HSE06 gives 4H-ZnS (P63mc) (at 5 GPa) (remark: doubtful: the cell may not be fully relaxed) a volume change of -6.109 %.
HSE06 predicts that Hf2TaZr3N6 (R32) has a DOS near E_F (about ±0.4 eV) of 0.241 states/eV per atom.
HSE06 gives IrRh7 (Fm-3m) a formation energy from the elements of 0.00 eV/atom.
SOGGA gives TiCo4Cu3 (I4/mmm) a V/N of 11.1 Å3/atom.
SevenNet-l3i5 (machine-learned potential) predicts that Hf3PtCu2 (P4/mmm) has a c44 of 45.67 GPa, a VRH Poisson's ratio of 0.401, a longitudinal sound velocity v_l (polycrystalline) of 3.758 km s⁻¹, a S-wave velocity of the polycrystalline material of 1.527 km s⁻¹ and a Debye temperature derived from elastic moduli of 198.1 K.
r²SCAN predicts that ZrPt2SSe5 (P3m1) (under uniaxial strain of +0.75% in the [0001] direction) has a DOS near E_F (about ±0.2 eV) of 0.096 states/eV per atom.
HSE06 gives LiMg3Zn6Al2 (R3m) a V/N of 17.0 Å3/atom.
SevenNet-0 (machine-learned potential) gives TaNbRu4Ir2 (I4/mmm) a Voigt–Reuss–Hill shear modulus of 52.70 GPa, an E_VRH of 149.0 GPa, a c11 of 365.2 GPa, a c12 of 251.8 GPa, a c13 of 256.8 GPa and a c33 of 329.4 GPa.
r²SCAN gives BaSrPt2Ge6 (Amm2) (under uniaxial strain of -1.5% in the [001] direction) (remark: without LO-TO splitting) a top zone-centre optical mode of 231 cm^-1.
PET-MAD-S 1.6 (machine-learned potential) predicts that Mo2RhCu (Pmmm) (remark: without LO-TO splitting) has a top zone-centre optical mode of 235 cm^-1.
PET-MAD-S 1.6 (machine-learned potential) predicts that NaLi3Sr2Se4 (Cm) has a bulk modulus B of 37 GPa.
HSE06 predicts that Ti6HfAl (P-6m2) ((0001) plane strained biaxially by +1%) has a calculated E_g of 0.00 eV.